Computed values

When the neutral H interstitial ($\mathrm{H_{i}}$) in Sr$_{4}$Zn$_{3}$Si (strontium zinc silicide) in No. 25 (32-atom cell, from the pure elements) is calculated with r²SCAN, the formation energy is -0.66 eV. We ran SevenNet-l3i5 (machine-learned potential) on a neutral La vacancy ($\mathrm{V_{La}}$) in La-Rh-Ga compound LaRhGa in No. 194 (24-atom cell, from the pure elements) and found that its formation energy is 3.25 eV. We ran r2SCAN+SOC on a neutral native Au interstitial ($\mathrm{Au_{i}}$) in Sr-Pd-Au-Ga compound Sr$_{2}$Pd$_{4}$AuGa$_{3}$ in No. 115 (30-atom cell, from the pure elements) (remark: doubtful: it includes the strain energy of another functional's geometry) and found that its formation energy is 0.17 eV. We ran PBEsol+D3(BJ) on a neutral In-on-As antisite ($\mathrm{In_{As}}$) in In$_{3}$As$_{2}$Sb in No. 164 (24-atom cell, from the pure elements) (remark: doubtful: it includes the strain energy of another functional's geometry) and found that its formation energy is 0.46 eV. When a neutral Ag vacancy ($\mathrm{V_{Ag}}$) in AgCuHgGeTe$_{4}$ in No. 82 (32-atom cell, from the pure elements) is calculated with r2SCAN+SOC (remark: doubtful: it includes the strain energy of another functional's geometry), the formation energy is 0.38 eV. When the neutral C interstitial ($\mathrm{C_{i}}$) in Ti-Ta-Ru compound TiTaRu$_{6}$ in No. 123 (32-atom cell, from the pure elements) is calculated with r²SCAN, the formation energy is -0.88 eV. When a neutral W vacancy ($\mathrm{V_{W}}$) (site 2 of 3) in Ta$_{2}$W$_{3}$S$_{9}$Se in No. 160 (45-atom cell, from the pure elements) is calculated with BEEF-vdW (remark: doubtful: it includes the strain energy of another functional's geometry), the formation energy is 5.22 eV. We ran r²SCAN on a neutral S vacancy ($\mathrm{V_{S}}$) (site 2 of 4) in CdHgSSe in No. 8 (32-atom cell, from the pure elements) and found that its formation energy is 1.64 eV.